Computed values

Within hybrid DFT (HSE06), monoclinic InAl2As2Sb [Pm] is found to have a volume per atom of 27 Å^3/atom.